[r²SCAN+rVV10] adsorbate-free Rh (111) facet, Ta atom (in Cl4Ta; bonded to 4 Cl, and to 3 Rh of the surface) of the adsorbed product of the step TaCl5 → TaCl4* + Cl*, coverage 1.01 per nm² (remark: the product may have lower forms): shortest Ta–Cl bond length = 2.31 Å, d_max(Ta–Cl) = 2.45 Å, shortest adsorbate–surface Ta–Rh distance = 2.33 Å, Ta-Rh bond length to surface (max) = 3.04 Å, vertical position with respect to the top non-H surface atom prior to adsorption = 2.2 Å